Computed values

DFT-r2SCAN gives Mn at the coincidence-type interphase boundary between (111)-oriented Cu and (0001)-oriented, Ta-terminated trigonal Ta2N (most stable site, one solute atom per 0.72 nm², matched at 13:9 surface cells, rotated by 13.9°, Ta2N strained by -1.2% and -1.2%) (remark: an idealized interface, with no sites tried inside the Ta2N) a minimum Mn-Cu distance from the solute of 2.56 angstrom, a net atomic charge of the Mn solute (Bader) of 0.70 e, a magnetic moment of the Mn solute (Hirshfeld) of 3.89 μB and a Voronoi volume of the Mn solute of 12.2 Å³.

DFT-r2SCAN gives Mn-doped Cu Σ5 (310)[001] symmetric tilt grain boundary (fcc) (most stable site, one solute atom per 0.81 nm²) a minimum Mn-Cu distance from the solute of 2.64 angstrom, a net atomic charge of the Mn solute (Bader) of 0.84 e, a magnetic moment of the Mn solute (Hirshfeld) of 4.18 μB and a Voronoi volume of the Mn solute of 14.6 Å³.

DFT-r2SCAN gives Mn segregant at the Ta-terminated Cu(111)/WC-type TaN(0001) coincidence interface (most stable site, one solute atom per 0.66 nm², matched at 4:3 surface cells, rotated by 30°, TaN strained by -0.6% and -0.6%) (remark: an idealized interface, with no sites tried inside the TaN) a minimum Mn-Cu distance from the solute of 2.52 angstrom, a net atomic charge of the Mn solute (Bader) of 0.69 e, a magnetic moment of the Mn solute (Hirshfeld) of 3.85 μB and a Voronoi volume of the Mn solute of 11.9 Å³.